Calculated properties

amorphous InGaZnO4, In atom (bonded to 6 O at 2.09 to 2.23 Å), defect-free, quenched sample 6
functional: r2SCAN with semicore states
remark: such values missed their lab check, which had only other elements; a learned potential made the glass
¹¹⁵In C_Q: 148 MHz

OH-terminated amorphous SiO$_2$ (4.1 OH nm⁻²), C atom (in C7H8OSi; bonded to 2 C and Si) of the adsorbed product of the step O-H* + O-SiPh(OMe)2* → (O)2SiPh(OMe)* + MeOH (earlier: SiPh(OMe)3 binds at O-H and loses OMe as MeOH), coverage 0.69 per nm²
functional: r2SCAN+rVV10
remark: one small patch, and a learned potential made the glass; the surface is metastable, as it has a lower form; the product may have lower forms
d_C-C: 1.40 Å
bond length d(C-Si): 1.84 Å
z coordinate relative to the highest non-hydrogen atom of the slab without adsorbate: 2.0 Å